Calculated properties

When Br3CoCs (space group Pm-3m) is calculated with DFT-r2SCAN (remark: not the ground state), the D_calc is 4.932 g/cm³, the mean nearest-neighbour (NN) spacing is 2.846 angstrom, the cell parameter a is 5.257 angstrom and the mean radius of the first coordination shell around the cobalt site is 2.629 angstrom.
We ran DFT-r2SCAN on MgSbSr (space group I4/mmm) and found that its D_calc is 4.353 g/cm³, its mean nearest-neighbour (NN) spacing is 3.194 angstrom, its cell parameter a is 4.608 angstrom, its lattice parameter c is 16.79 angstrom and its mean distance between the magnesium site and the 12 closest atoms is 3.340 angstrom.
When Cu5Pb (space group C2/m) is calculated with DFT-r2SCAN, the D_calc is 10.29 g/cm³, the mean nearest-neighbour (NN) spacing is 2.543 angstrom, the cell parameter a is 8.376 angstrom, the lattice parameter b is 3.578 angstrom, the lattice parameter c is 5.918 angstrom and the β (conventional cell) is 107.1 deg.
We ran DFT-r2SCAN on HgIrLi2 (space group I4/mmm) and found that its D_calc is 11.55 g/cm³, its cell parameter a is 3.937 angstrom and its mean distance between the mercury site and the 12 closest atoms is 2.745 angstrom.
We ran DFT-r2SCAN on CdGePb2Te4 (space group Cmmm) and found that its D_calc is 7.340 g/cm³, its mean nearest-neighbour (NN) spacing is 3.142 angstrom, its cell parameter a is 8.898 angstrom, its lattice parameter b is 12.61 angstrom, its lattice parameter c is 4.477 angstrom and its mean distance between the cadmium site and the 6 closest atoms is 3.176 angstrom.
We ran DFT-r2SCAN on Bi2OTi6 (space group C2/m) and found that its D_calc is 7.671 g/cm³, its mean nearest-neighbour (NN) spacing is 2.435 angstrom, its cell parameter a is 11.09 angstrom, its lattice parameter b is 3.467 angstrom, its lattice parameter c is 8.118 angstrom and its β (conventional cell) is 90.48 deg.
When RhPdNi2Ga2 (space group P4mm) is calculated with DFT-r2SCAN, the D_calc is 9.771 g/cm³, the mean nearest-neighbour (NN) spacing is 2.437 angstrom, the cell parameter a is 3.552 angstrom, the lattice parameter c is 6.278 angstrom and the mean distance between the gallium site and the 9 closest atoms is 2.490 angstrom.
We ran r2SCAN+D3(BJ) on NbZrSe2Te2 (space group Cm) and found that its D_calc is 6.367 g/cm³, its mean nearest-neighbour (NN) spacing is 2.693 angstrom, its cell parameter a is 14.52 angstrom, its lattice parameter b is 3.709 angstrom, its lattice parameter c is 6.446 angstrom and its β (conventional cell) is 116.2 deg.
When GeMo2Nb4Si3 (space group Imma) is calculated with DFT-r2SCAN, the D_calc is 7.697 g/cm³, the mean nearest-neighbour (NN) spacing is 2.523 angstrom, the cell parameter a is 7.096 angstrom, the lattice parameter b is 9.367 angstrom and the lattice parameter c is 9.353 angstrom.
When Co4RhTa (space group F-43m) is calculated with DFT-PBEsol, the D_calc is 11.99 g/cm³, the mean nearest-neighbour (NN) spacing is 2.462 angstrom, the cell parameter a is 6.603 angstrom and the mean distance between the rhodium site and the 16 closest atoms is 2.767 angstrom.
When HfS6SnV (space group P312) is calculated with r2SCAN+D3(BJ), the D_calc is 4.740 g/cm³, the mean nearest-neighbour (NN) spacing is 2.435 angstrom, the cell parameter a is 6.163 angstrom, the lattice parameter c is 5.756 angstrom and the mean distance between the tin site and the 6 closest atoms is 2.556 angstrom.
When IrRh2Co2Pt3 (space group Fmmm) is calculated with DFT-PBEsol, the D_calc is 16.93 g/cm³, the mean nearest-neighbour (NN) spacing is 2.670 angstrom, the cell parameter a is 7.546 angstrom, the lattice parameter b is 7.555 angstrom, the lattice parameter c is 7.578 angstrom and the mean distance between the platinum site and the 12 closest atoms is 2.673 angstrom.
We ran DFT-r2SCAN on CdCo2SnZn2 (space group Amm2) and found that its D_calc is 7.928 g/cm³, its mean nearest-neighbour (NN) spacing is 2.507 angstrom, its cell parameter a is 4.181 angstrom, its lattice parameter b is 5.473 angstrom, its lattice parameter c is 8.782 angstrom and its mean distance between the cadmium site and the 6 closest atoms is 2.638 angstrom.
We ran DFT-r2SCAN on YZnIn (space group Imm2) and found that its D_calc is 6.560 g/cm³, its mean nearest-neighbour (NN) spacing is 2.813 angstrom, its cell parameter a is 4.619 angstrom, its lattice parameter b is 7.277 angstrom, its lattice parameter c is 8.107 angstrom and its mean distance between the indium site and the 3 closest atoms is 2.721 angstrom.
When MnNi6In (space group P4/mmm) is calculated with DFT-PBEsol, the D_calc is 9.331 g/cm³, the mean nearest-neighbour (NN) spacing is 2.482 angstrom, the cell parameter a is 3.607 angstrom, the lattice parameter c is 7.139 angstrom and the mean distance between the nickel site and the 12 closest atoms is 2.543 angstrom.
We ran DFT-HSE06 on AlInTe6Zn3 (space group R3) and found that its D_calc is 5.291 g/cm³, its mean nearest-neighbour (NN) spacing is 2.642 angstrom, its cell parameter a is 7.508 angstrom, its lattice parameter c is 21.28 angstrom and its mean radius of the first coordination shell around the tellurium site is 2.695 angstrom.